Simulation summary

C2N4O4Te3 in C2/c, +2.4% uniaxial strain along [010], other dimensions held; HSE06+D3; computed band gap 1.4 eV
orthorhombic Na2TeO4 in #63; revTPSS; m_e* 0.53 m_e